Calculated properties

[r2SCAN+rVV10] Nb4AlB (P4/mcc): formation enthalpy = -0.42 eV per atom
[HSE06] Tl2BiAsTe4 (P2/m, no. 10), neutral missing Tl atom (site 2 of 2), 32 atoms per supercell, pure elements as reference (remark: doubtful: it includes the strain energy of another functional's geometry): E_f = 1.03 eV
[r2SCAN] Zr2Pt2SSe7 (P3m1, no. 156), P dopant on a Se site (site 3 of 7), 1 of 21 replaced: mean density of states in a window of roughly ±0.4 eV centred on EF = 0.140 states/eV per atom
[PBEsol] Au7In3 (P-3c1): formation enthalpy = -0.16 eV per atom
[SevenNet-l3i5 (machine-learned potential)] Hf5ZrC4N2 (C2/m): bulk modulus B = 237 GPa
[r2SCAN+D4] MgCdTe2(1 1 0) surface (Pmc2_1, no. 26), 11.9 Å thick film: ionization energy = 5.81 eV
[HSE06] Co2Ni, thin (001)-oriented layer, ~10 Å thick ({100} of the parent cubic lattice), outermost Co replaced by Ru (remark: doubtful): vacuum work function = 4.65 eV
[r2SCAN] In8Al4P6Sb3As3 (Cm): theoretical density = 4.669 g/cc, average nearest-neighbour interatomic distance = 2.514 angstrom, cell length a = 42.10 angstrom, unit-cell parameter b = 4.230 angstrom, unit-cell edge length c = 7.308 angstrom, interaxial angle β in the conventional cell = 99.92 degrees
[r2SCAN+SOC] Ge3Si (I-42d, no. 122), neutral missing Si atom, 64-atom supercell, Ge-rich conditions (remark: doubtful: it includes the strain energy of another functional's geometry): E_f = 2.76 eV
[r2SCAN] Ti2Sn2S5Se3 (Cm, no. 8), neutral missing S atom (site 3 of 4), 24 atoms per supercell, pure elements as reference: E_f = 1.12 eV
[AM05] VSn3S8 (R-3m, no. 166): mean density of states in a window of roughly ±0.4 eV centred on EF = 0.429 states/eV per atom, spin polarization around the Fermi energy = 57.99 %, largest local magnetic moment (spin contribution) = 0.908 μ_B
[MS-PBEl] SrMg2Sn2 (P4/nmm), (100) surface, 4.7 Å film (remark: doubtful): vacuum work function = 3.23 eV
[PBEsol] Ru2Co3, thin (001)-oriented layer, ~13 Å thick ({110} of the parent cubic lattice), outermost Ru replaced by Cu: mean density of states in a window of roughly ±0.2 eV centred on EF = 1.242 states/eV per atom, spin polarization around the Fermi energy = -48.00 %, largest local magnetic moment (spin contribution) = 1.704 μ_B
[r2SCAN] Li2TaNbO6 (R3, no. 146), Ti dopant on a Ta site, 1 of 4 replaced: theoretical maximum bandgap in the neighbourhood of the Fermi energy = 3.740 eV, theoretical gap between the highest occupied and lowest unoccupied levels = 0.000 eV
[HSE06] yttrium orthoarsenate (P6_222, no. 180): formation enthalpy = -2.36 eV per atom
[r2SCAN+rVV10] Zr3FeCu(1 0 0) surface (C2/m, no. 12), 3.9 Å thick film: mean density of states in a window of roughly ±0.2 eV centred on EF = 1.109 states/eV per atom
[HISS] Ga3NPSb(0 1 0) surface (Cm, no. 8), 7.5 Å thick film: ionization energy = 5.72 eV
[PBEsol] Hf2PdNi3Al2(11-20) surface (P3m1, no. 156), 8.2 Å thick film: vacuum work function = 4.46 eV
[HSEsol] potassium tetrachloridoferrate(III) (P2_1/c, no. 14), (0 0 1) face, 4.9 Å thick film: ionization energy = 8.51 eV
[PET-OMat-S (machine-learned potential)] Cu5AuSn2 (Amm2, no. 38): formation enthalpy = -0.01 eV per atom
[rev-vdW-DF2] WSiC2 (R3m), neutral W vacancy, 28-atom cell: mean density of states in a window of roughly ±0.4 eV centred on EF = 0.369 states/eV per atom
[MGGAC] RuIr4(1 0 0) surface (I4/m, no. 87), 15.1 Å thick film: vacuum work function = 5.07 eV
[r2SCAN] ScZrRuGa(1 1 0) surface (P4mm, no. 99), 6.9 Å thick film: average nearest-neighbour interatomic distance = 2.767 angstrom, height difference between the highest and lowest nuclei in the film = 4.919 angstrom, smallest interatomic separation = 2.619 angstrom
[rMS-RPBEl] barite-type barium chromate(VI), (1 0 0) face, 13.5 Å thick film (remark: doubtful: it includes the strain energy of another functional's geometry): γ_surf = 0.31 J m-2